Calculated properties

Calculations on Ti4Ag in I4/mmm with optB86b-vdW yield a formation energy of -0.01 eV/atom. With r²SCAN+SOC, we obtain for Ta2TiMoP4 in P3m1 a formation energy of -0.97 eV/atom. Calculations on BaZn2GeSi in I4mm with vdW-DF3-opt2 yield a formation energy of -0.38 eV/atom. With rVV10, we obtain for HfSnS3Te in P3m1 a formation energy of -0.92 eV/atom. With MS1, we obtain for Cs3KAu2AsP in Pm a formation energy of -0.51 eV/atom. With PBEsol, we obtain for Ta4CrRu3N4 in I4mm a formation energy of -0.71 eV/atom. Calculations on Rb2InScS4 in P-3m1 with HSE06 yield a formation energy of -1.45 eV/atom. With PET-MAD-S 1.6 (machine-learned potential), we obtain for In4GaPSb4 in R3m a formation energy of -0.22 eV/atom. Calculations on Tl4InBr3I2 in C2/m with r²SCAN+SOC (remark: doubtful: it includes the strain energy of another functional's geometry) yield a formation energy of -0.85 eV/atom. With LDA, we obtain for ZnCd4SSe4 in Imm2 a formation energy of -0.56 eV/atom. With HSE06, we obtain for Cu2Ga2SeTe3 in C2 a formation energy of -0.47 eV/atom. With PBEsol, we obtain for CaAgIn2 in R3m a formation energy of -0.29 eV/atom.